[optB86b-vdW] rhombohedral V3BiSb [R-3m, rhombohedral]: electronic DOS in a window of about ±0.4 eV centered on the Fermi energy = 0.918 states/eV per atom
[PET-OMat-S (machine-learned potential)] rhombohedral RuFe3C4 [R3, rhombohedral]: average volume per atom = 8.9 Å^3/atom
[DFT-PBEsol] bcc Fe, (110)-oriented surface, 9.8 Å slab: net magnetic moment μ = 2.26 μ_B/atom
[SevenNet-l3i5 (machine-learned potential)] orthorhombic GeC [Imm2, orthorhombic], neutral H_i defect, 30-atom supercell, Ge-rich conditions: formation energy E_f = -0.01 eV